Q: What does PBE give for a 2D sheet of ReSSe?
A: The density of states at the Fermi energy is 0.523 states/eV per atom and the in-plane ⟨Y_2D⟩ is 81.62 N/m.

Q: What does LDA give for IrNiSi [F-43m] (remark: doubtful)?
A: The density of states at the Fermi energy is 0.755 states/eV per atom.

Task: estimate the revPBE result for Zn2AsI [P-6m2] (at 0.5 GPa).
Answer: density of states at the Fermi energy 0.189 states/eV per atom and ⟨v_F⟩ 5.150 10⁵ m/s

Task: estimate the r²SCAN result for Ca2O6RuTi [#87].
Answer: density of states at the Fermi energy 0.254 states/eV per atom, spin polarization near the Fermi level -100 % and largest atomic spin magnetic moment 1.130 Bohr magnetons

Q: What does WC give for ordered Nb0.5Ta0.5C [#166]?
A: The density of states at the Fermi energy is 0.342 states/eV per atom and the ⟨v_F⟩ is 8.160 10⁵ m/s.

Q: What does r²SCAN give for AsBaMnPb [#44]?
A: The density of states at the Fermi energy is 0.373 states/eV per atom and the largest atomic spin magnetic moment is 3.973 Bohr magnetons.

Task: estimate the LDA result for SbO2 (antimony(III,V) oxide) [#225] (with the lattice vectors of BiO2).
Answer: density of states at the Fermi energy 0.593 states/eV per atom and ⟨v_F⟩ 3.277 10⁵ m/s

Q: What does rVV10 give for CdO2Pb [#123]?
A: The density of states at the Fermi energy is 0.096 states/eV per atom.